Calculated properties

PbSi3C2Ge2 (Cmm2, orthorhombic), -2% uniaxial strain along [001]; SevenNet-l3i5 (machine-learned potential) (remark: doubtful: it relaxed to a cell whose proportions differ from the given one's by over 8%); energy relative to the unstrained structure 1.074 meV/atom; longitudinal stress in uniaxial tension (+) or compression (−) -0.977 GPa
TiGeO4 (Pmmm, orthorhombic), +1% uniaxial strain along [100]; rigid-ion Morse (force field); energy relative to the unstrained structure 1.245 meV/atom; longitudinal stress in uniaxial tension (+) or compression (−) 3.996 GPa